Formula  Space group  Case  Theory  Remark  Result
(001)-oriented rutile VO2 surface  P4_2/mnm  4.3 Å film  DFT (PBE)  -  surface energy 1.42 J/m2
tetragonal Ti2LaKO6  I-42m  -  SevenNet-0 (machine-learned potential)  without LO-TO splitting  top optical phonon 765 cm-1